crystal  symmetry  functional  largest long-lived d-shell local moment in the paramagnetic state [Bohr magnetons]  maximum equal-time d-shell moment [Bohr magnetons]  quasiparticle mass enhancement factor m*/mb
BaPbTaNbO6  I4/mmm  PBEsol+DMFT  0.384  1.572  1.278